Computed values

Compound & Symmetry & Functional & Remark & Mean atomic volume [Å³ per atom] \\
\hline
FeTi2Si2 & P4/mbm & DFT (r2SCAN) & doubtful & 14.0 \\
MoS$_6$Sn$_2$ & P$\bar{3}$1m & rev-vdW-DF2 & - & 21.7 \\
Mo$_2$Ru$_3$W & P$\bar{6}$m2 & DFT (r2SCAN) & - & 14.7 \\
Au$_2$CaSn$_2$Sr & P$\bar{3}$m1 & DFT (r2SCAN) & - & 25.6 \\